| Formula | Method | Distance to the nearest Fe atom (at the easiest hop's saddle) [Å] | Height above the clean surface's outermost atom (at the easiest hop's saddle) [Å] | Bader charge (at the easiest hop's saddle) [e] | Magnitude of its Hirshfeld spin moment (at the easiest hop's saddle) [μB] |
|---|---|---|---|---|---|
| isolated Ge adatom on Fe(100) | RPBE | 2.31 | 1.21 | -0.21 | 0.20 |